Simulation summary

According to PBEsol ΔSCF on HSE06 geometries, a Ga atom (bonded to 4 O at 1.76 to 1.89 Å; 2.8 Å from the defect's centre; 2.0 Å into the amorphous InGa3Zn2O8 from the interface) at an O vacancy with added F (charge +1; 1.1 Å into the amorphous InGa3Zn2O8 from the interface) in a stack of a-HfO2/a-InGa3Zn2O8 stack (remark: atoms' shifts narrowly missed their lab check; one small model of the interface; includes a wider rearrangement of the stack) has a Ga 2p chemical shift from the average binding energy in the bulk-like region of the amorphous InGa3Zn2O8 in the absence of the defect of -0.19 eV, a Ga 2p initial-state shift with respect to the average binding energy in the interior of the amorphous InGa3Zn2O8 without the defect of -0.19 eV and a ΔBE(Ga 2p), final-state component, w.r.t. avg. BE inside defect-free a-InGa3Zn2O8 of 0.00 eV.

At the r2SCAN+rVV10 level, the etch step (*N)2(*NH)SiF + HCl(g) → (*N)2SiClF···*NH2 (HCl adding across the Si-N back bond (to *NH)) on non-crystalline Si3N4 with surface concentrations [NH2] = 4.3 nm⁻² and [NH] = 4.3 nm⁻² (Si bound before reaction to one F (1.61 Å) and three N (1.70, 1.78 and 1.82 Å), 1.16 nm² in-plane cell) (remark: this method missed its lab check on barriers; a barrierless path may exist; a higher saddle may lie on the way; its edge-sharing tetrahedra may be unusually reactive; one patch of a glass that a learned potential made; one site of one small amorphous model; other bonds change too; the surface is metastable, as it has a lower form) shows a saddle-point energy relative to the separated-reactant asymptote of 0.20 eV and a backward barrier of 2.56 eV.

At the r2SCAN level, Zn on Ti's site in amorphous TiSi (mean over sites) (remark: a learned potential made the glass) shows a Bader charge of Zn of -0.05 e, a Bader atomic volume of Zn of 14.7 Å³, a magnetic moment of Zn of 0 Bohr magnetons and a shortest interatomic distance from Zn of 2.50 Å.

According to r2SCAN with HSE06 band edges, interstitial Au in B4C (Cm) (remark: a lower state may be missing; spin-orbit coupling matters here, and is left out; less sure for a partly filled d or f shell; the host's gap may be too narrow) has a charge-state transition level (3-/2-) referenced to the VBM of 2.65 eV and a charge-state transition level (3-/2-) under the CBM of 1.14 eV.

At the rev-vdW-DF2 level, the band of the Ge-H stretch of GeH bonded to three Ge (one mode per cell) at the reacting site after the step AsH3(g) → AsH2* + H* (at the two atoms of one dimer (bare Ge and bare Ge)) on clean Si(001)-2×1, with its top two layers of Ge (2.4 nm² cell) (remark: the product may have lower forms) shows an average length of the bonds undergoing the stretching vibration of 1.555 Å.

According to PBEsol ΔSCF on r2SCAN+rVV10 geometries, a C atom (bonded to H and 2 C; one of 4 alike) of intact adsorbed benzotriazole on hydroxylated monoclinic ZrO2(-111), with 4.5 bridging OH per nm² (coverage 0.75 per nm²) (remark: its lab check passed, but had no case like this; at best metastable, as a reacted form is lower; a bond of the surface opens) has a binding energy Eb of the carbon 1s level with respect to the vacuum level of the surface without adsorbates (calibrated to one measured line) of 290.05 eV.

At the PBEsol on HSE06 geometries level, Mg on B's site next to a vacancy of N in h-BN (P63/mmc) (at the measured lattice, charge +1, spin 1/2, about Cs symmetry) shows an integrated spin density summed over all B sites of 0.06 electrons, an integrated spin density summed over all Mg sites of 0.01 electrons and an integrated spin density summed over all N sites of 0.93 electrons.

At the PBEsol ΔSCF on HSE06 geometries level, an O atom (bonded to 2 Si at 1.65 Å with an angle of 149°; 3.5 Å from the defect's centre; 0.2 Å into the Si from the interface) at an O vacancy (charge 0; 2.8 Å into the amorphous Al2O3 from the interface) in a stack of Al2O3 layer on the (001) surface of silicon (remark: atoms' shifts narrowly missed their lab check; one small model of the interface; includes this model's interface dipole) shows an O 1s chemical shift from the average binding energy in the bulk-like region of the amorphous Al2O3 in the absence of the defect of -0.40 eV, an O 1s initial-state shift with respect to the average binding energy in the interior of the amorphous Al2O3 without the defect of 0.47 eV and a ΔBE(O 1s), final-state component, w.r.t. avg. BE inside defect-free a-Al2O3 of -0.87 eV.

According to HSE06, titanium replacing silicon paired with magnesium replacing silicon in 4H-SiC (4H polytype, charge -1, spin 1/2, on the quasi-cubic site of Si and the quasi-cubic site of Si, about C1 symmetry, nucleus: Ti with 4 C at 1.92 to 2.03 Å, part of the defect, 4.97 Å from the atom with the most spin) (remark: transition-metal guests' couplings missed their lab check; much of the isotropic part may be the PAW potential's error; the orbital term is left out, and may be large) has an isotropic HFCC of titanium-47 of 1.09 MHz.

At the r2SCAN with HSE06 band edges level, ruthenium replacing dysprosium in cubic Dy2O3 (lattice site of multiplicity 8 and Wyckoff letter a, bonded to 6 O, bond lengths averaging 2.28 Å) (remark: a charge may not be stable; the carriers may be the host's own; a further charge may be stable) shows a maximum stable charge state of 4 e.

At the HSE06 level, the Si_2Ge≡Ge• dangling bond with added F, near the SiO2/relaxed Si0.75Ge0.25(001) interface (0.9 angstroms inside the Si0.75Ge0.25 from interface 1) (remark: one site in one model; the passivant doesn't stay bonded at the defect; the defect moves or rebonds away from this site) shows a net spin magnetic moment in charge state -1 of 1 Bohr magnetons, a minimum bond length at the F atom (F–Si bond), charge state -1 of 1.671 Å, an IAO-based partial atomic charge on F at total charge -1 of -0.58 e and a largest Hirshfeld atomic magnetic moment, on Ge, in charge state -1 of 0.56 Bohr magnetons.

At the LC-ωPBE-D3(BJ)/SMD//B3LYP-D4 level, H3O⁺-assisted cleavage of the Si–O bond by H3PO4 in water for the Si(OSiH3)2(OH)-OSiH3 cluster model of SiO2 (3 additional explicit water molecules, 1 M preassociated etchant, associative pathway) (remark: this method missed its lab check; in ωB97M-V/SMD it lies below a neighboring minimum, so is no barrier from that side) shows a Gibbs free energy of TS3 (Si-O bond cleavage) relative to the separated reactants at 25 °C of 67.0 kJ/mol.

At the B3LYP-D4/C-PCM with no outer waters level, aqueous-phase [Y(C3H2O4)(OH)(H2O)4] (pentagonal bipyramidal, singlet, ligand bound by 2 carboxyl O; ligand, in any protonation state: malonate) shows an O-H bond distance (most positive H) of 0.970 Å, a vibrational ZPE of 420.8 kJ/mol and an yttrium coordination number (CN) of 7.

According to rev-vdW-DF2, the reaction Ti(N(CH3)2)2Cl2* → Ti(N(CH3)2)2Cl* + Cl* on Al-terminated Al3Ti(110) precovered with 2.9 N(CH3)2 per nm² (supercell area of 1.4 nm²) (remark: this method missed its lab check on clean surfaces' barriers; the layer rearranges into a higher form than its reference, and a lower one may exist; the barrier may be too high, as the path starts above the reactants' lowest state; the program warned about an electronic state) has an energy barrier for the surface reaction from the adsorbed initial state of 0.59 eV.

According to r2SCAN, a Ga atom (bonded to 4 O; 3.76 Å from the defect) at interstitial H (charge +1; as a hydroxyl; nearest metals Ga at 2.4 Å, In at 2.8 Å, Ga at 2.8 Å, In at 3.0 Å and Ga at 3.1 Å) in amorphous indium gallium oxide with an atomic In:Ga ratio of 1:2 (remark: not checked against measurements; a learned potential made the glass; without the cell's charged background, about 0.2 eV higher per unit of positive charge; with the core hole its sign may differ) has a Ga 1s binding energy shift in the initial-state approximation, relative to the Ga mean in the pristine film of 0.42 eV and a defect-induced initial-state shift in the Ga 1s binding energy of the same atom of 0.01 eV.

At the PBEsol level, the step along [010] on the (100) surface of Co (Fm-3m) (unreconstructed, one layer high, from the vicinal (501) surface with terraces 8.7 Å wide, for the Co atom with 11 neighbours within 2.94 Å) shows an outward displacement from the bulk position normal to the vicinal surface of 0.03 Å, an average change from bulk in the lengths of bonds to neighboring atoms of -0.7 %, an εd − EF (occupied states only) of -2.33 eV and a magnetic moment on the atom of 1.65 Bohr magnetons.